Computed values

β-Si3N4(0001) with 6.0 F and 6.0 NH per nm², C atom (bonded to 3 H and Al; one of 2 alike) of intact adsorbed AlMe2Cl, coverage 0.67 per nm² by r2SCAN+rVV10 => d(C–H) 1.09 Å, d(C–Al) 1.94 Å, vertical distance above the highest heavy atom of the adsorbate-free surface 2.5 Å
interstitial hydrogen near the interfaces of SiO₂ with the two polar faces of GaN, 1.5 Å into the amorphous SiO2 from interface 1, the Ga face, (0001), of GaN against SiO2, bonded to 1 O at charge +1, bonded to 1 Ga at charge -1 by HISS (remark: one site in one model; the H stays a proton, with its electrons on the stack's own atoms; the same calculation in HSE06 missed its lab check) => effective correlation energy U (negative for negative-U behavior), charge state 0 -0.95 eV